## HfSnTe4 (space group P3m1), Al substituting for Sn, 1 in 4
LDA results
density of states within about 0.4 eV of the Fermi level: 0.408 states/eV per atom

## Ti5Nb5Si6 (space group Cm)
HSE12 results
density of states within about 0.4 eV of the Fermi level: 0.480 states/eV per atom

## tetragonal Al₃GaN₄ (space group #121)
MACE-MPA-0 (machine-learned potential) results
bulk modulus: 191 GPa

## TiNiSi-type LaPdSn, Ba at the La position (BaLa), site fraction 1/8
HSE results
density of states within about 0.4 eV of the Fermi level: 0.558 states/eV per atom

## CaAl₂Se₄, (100)-cut slab, thickness: approx. 7 Å, indexing: ordered cell
GGA-PBEsol results
ionization potential: 6.22 eV

## monoclinic In₄AlGa₅As₈Bi₂ (space group #5)
HSEsol results
remark: doubtful: it includes the strain energy of another functional's geometry
energy of mixing from In2Al3As4Bi and In2Ga3As4Bi in the I-4m2 structure: 5.474 meV/atom

## monoclinic Cu₂GeTe₃ (space group #8), Nb at the Ge position (NbGe), site fraction 1/5
GGA-PBEsol results
substitution energy: 0.48 eV

## Rb2CaCdF6 (space group Fm-3m), neutral Ca interstitial, 40-atom cell
AM05 results
net spin moment of the cell: 0.001 μB
largest spin moment on one atom: 0.000 μB

## Zr4NiZn3 (space group P4/mmm), Hg substituting for Zn (site 2 of 2), 1 in 12
r2SCAN+SOC results
remark: doubtful: it includes the strain energy of another functional's geometry
substitution energy: 0.26 eV

## monoclinic Pt₅Te (space group #12)
r²SCAN results
formation energy: 0.07 eV/atom

## tetragonal Hf₂Ru (110) surface (space group #123), t_film = 4.5 Å
r²SCAN results
mean distance to the nearest neighbour: 2.646 Å
distance between the film's outermost nuclei: 2.254 Å
shortest distance between two atoms: 2.561 Å

## rhombohedral Sr₃SeF₃ (space group #148), O at the F position (OF), site fraction 1/12
GGA-PBEsol results
net spin moment of the cell: 1 μB
largest spin moment on one atom: 0.017 μB

## orthorhombic YNiIn₂ (001) surface (space group #63), t_film = 14.5 Å
LDA results
density of states within about 0.2 eV of the Fermi level: 0.735 states/eV per atom

## tetragonal Ti₅AlSn₂ (space group #140)
LDA results
remark: doubtful: it includes the strain energy of another functional's geometry
formation energy: -0.40 eV/atom

## orthorhombic SrSnS₂ (100) surface (space group #31), t_film = 10.4 Å
GGA-PBEsol results
mean distance to the nearest neighbour: 2.715 Å
distance between the film's outermost nuclei: 8.212 Å
shortest distance between two atoms: 2.449 Å

## monoclinic Y₂Mn₂Ga₂B (space group #12)
GGA-PBEsol results
formation energy: -0.39 eV/atom

## tetragonal Sr₅AgZn₄ (101) surface (space group #123), t_film = 3.7 Å
HISS results
density of states within about 0.2 eV of the Fermi level: 0.708 states/eV per atom

## tetragonal Nb₄CoAs (space group #124), neutral As antisite on the Nb site (AsNb), vs. pure elements, 24 atoms/cell
r2SCAN+rVV10 results
formation energy: 0.39 eV

## cubic Sr₂TiAlO₆ (space group #225)
MS1 results
density of states within about 0.4 eV of the Fermi level: 0.443 states/eV per atom

## NaLiSeO4 (space group I-4), (100) surface, 7.9 Å film
HSE results
computed band gap: 5.92 eV

## tetragonal AgZn₂BO₄ (100) surface (space group #121), t_film = 7.1 Å
HSE results
electron affinity: 5.24 eV

## monoclinic Mg₂Pb₃S₃Se₂ (space group #8), neutral S-site vacancy (VS) (site 1 of 3), simulation box of 30 atoms
DD-r2SCANH results
computed widest gap near the Fermi level: 0.825 eV
computed gap between filled and empty levels: 0.825 eV

## tetragonal Hf₂NbGe (space group #123), neutral Ge antisite on the Hf site (GeHf), vs. pure elements, 32 atoms/cell
GGA-PBEsol results
formation energy: 0.81 eV

## orthorhombic Sr₂Cu (010) surface (space group #62), t_film = 8.6 Å
GGA-PBEsol results
density of states within about 0.2 eV of the Fermi level: 0.841 states/eV per atom